With LDA, we obtain for a neutral vacant Ba site (VBa) (next to 3 Br, 1 Pd and 2 Pt) in barium platinum palladium bromide Ba4PtPdBr2 [P2/m] (32 atoms per supercell) an electronic DOS in a window of about ±0.4 eV centered on the Fermi energy of 0.492 states/eV per atom.
With HSE06, we obtain for the Ca-Ni-Al-Ga compound CaNi2AlGa [F222] an electronic DOS in a window of about ±0.4 eV centered on the Fermi energy of 0.386 states/eV per atom.
With HSE06, we obtain for the calcium tin selenide CaSn4Se6 [Cmm2] a calculated band gap of 0.00 eV.
Calculations on the (110) facet of Sc-Ru-Ni compound Sc3Ru2Ni [P4/mmm] (6.7 Å thick film) with HSE06 yield a calculated band gap of 0.00 eV.
Calculations on a C-on-N substitution (CN) (site 1 of 4) in ordered In0.25Al0.75N [P21] (1 of 16 replaced) with r²SCAN yield a net μ_spin per cell of 1 μB and a largest local magnetic moment (spin contribution) of 0.445 μB.
Calculations on the (11-20) surface of InGaTe [P3m1] (4.2 Å film) with HSE06 yield a calculated band gap of 0.70 eV.
Calculations on the (100) facet of CaAgAsO4 [I-4] (8.4 Å thick film) with PBEsol yield a calculated band gap of 1.89 eV.
Calculations on PdGeS2Se [C2/m] with LDA yield a calculated band gap of 0.91 eV.
Calculations on the Zn-Al compound Zn3Al5 [R-3m] with LDA yield an average volume per atom of 15.0 Å3/atom.
With r2SCAN+SOC, we obtain for NbCu2 [P63/mmc] (remark: doubtful: it includes the strain energy of another functional's geometry) an E_f of 0.07 eV/atom.
Calculations on Sr2Cu2Zn [C2/m] with LDA yield an electronic DOS in a window of about ±0.4 eV centered on the Fermi energy of 0.524 states/eV per atom.
Calculations on a Pb-on-Tl substitution (PbTl) in sodium silver thallium fluoride Na2AgTlF6 [R3] (1 of 4 replaced) with WC (remark: doubtful: it includes the strain energy of another functional's geometry) yield a substitutional energy of -0.81 eV.